Simulation summary

r2SCAN+rVV10 run on Sc2TiIr5B2 (space group P4/mbm, tetragonal) finished: net magnetization = 0.00 μB per atom
r2SCAN+rVV10 run on CaNi4O6 (space group Cmcm) finished: net magnetization = 0.00 μB per atom
r²SCAN run on FePt4 (space group I4/m, tetragonal) finished: net magnetization = 0.96 μB per atom
HSE06+D3 run on CdZnPb2As4 (space group I-4, tetragonal) finished: net magnetization = 0.00 μB per atom
HSE06 run on CaMoN3 (space group C2/m, monoclinic) finished: net magnetization = 0.00 μB per atom
r²SCAN run on SiBrCl2 (space group C2/m) finished: net magnetization = 0.00 μB per atom
r²SCAN run on Ca6SnO8 (space group Fm-3m, cubic) finished: net magnetization = 0.00 μB per atom
r2SCAN+rVV10 run on Pt2Te (space group Fm-3m) finished: net magnetization = 0.00 μB per atom
PBEsol run on TaNbCo (space group Fmmm, orthorhombic) finished: net magnetization = 0.00 μB per atom
r2SCAN+rVV10 run on TaNb4C4 (space group I4/m, tetragonal) finished: net magnetization = 0.00 μB per atom
r²SCAN run on ZnCr5Se8 (space group F-43m, cubic) finished: net magnetization = 1.14 μB per atom
r²SCAN run on Rb2B2Se7 (space group C2/c) finished: net magnetization = 0.00 μB per atom
r²SCAN run on MgCdO2 (space group R-3m, rhombohedral) finished: net magnetization = 0.00 μB per atom
HSEsol run on chalcopyrite ZnSnP2 finished: net magnetization = 0.00 μB per atom
r²SCAN run on Sc2GaTe (space group Cmcm, orthorhombic) finished: net magnetization = 0.00 μB per atom
r²SCAN run on FeNiAl5 (space group Amm2, orthorhombic) finished: net magnetization = 0.00 μB per atom
r²SCAN run on L10 MnRh (space group P4/mmm, tetragonal) (remark: the magnetic order is undecided) finished: net magnetization = 0.00 μB per atom
HSE06 run on Sc2GeS (space group I41/amd, tetragonal) finished: net magnetization = 0.00 μB per atom
r2SCAN+rVV10 run on YPt2Si2 (space group I4/mmm, tetragonal) finished: net magnetization = 0.00 μB per atom
r²SCAN run on Ni8Pd3As4 (space group Fm-3m, cubic) finished: net magnetization = 0.00 μB per atom
r2SCAN+rVV10 run on ZrTi2Bi (space group Cmcm, orthorhombic) finished: net magnetization = 0.00 μB per atom
r2SCAN+rVV10 run on PbZrO4 (space group P-421m, tetragonal) finished: net magnetization = 0.00 μB per atom
r²SCAN run on Hf4SiC2 (space group Cmcm, orthorhombic) finished: net magnetization = 0.00 μB per atom
r²SCAN run on Ti4V3Mn5 (space group Amm2, orthorhombic) finished: net magnetization = 0.34 μB per atom
r2SCAN+rVV10 run on Ge4Te3S (space group Pmn21, orthorhombic) finished: net magnetization = 0.00 μB per atom
r²SCAN run on CdMnSn2O6 (space group R3) finished: net magnetization = 0.00 μB per atom
PBEsol run on Sc5Ru3 (space group P63/mcm, hexagonal) finished: net magnetization = 0.00 μB per atom
r2SCANh run on Ga2SiSe (space group I-42d, tetragonal) finished: net magnetization = 0.00 μB per atom
rev-vdW-DF2 run on Ti2Sn (space group P63/mmc, hexagonal) finished: net magnetization = 0.00 μB per atom
r²SCAN run on Li5ScO4 (space group Pbca, orthorhombic) finished: net magnetization = 0.00 μB per atom
r²SCAN run on LaHg2 (space group P6/mmm, hexagonal) finished: net magnetization = 0.08 μB per atom
r²SCAN run on Na3Sn2 (space group R-3m, rhombohedral) finished: net magnetization = 0.00 μB per atom